DFT results

Calculations on CsCl-type TiZn(110) (4.4 Å slab) with optB88-vdW yield a surface energy of 1.8 J/m2. With DFT-r2SCAN, we obtain for NbMoN2 (P-6m2) a volume of 10 Å³/atom.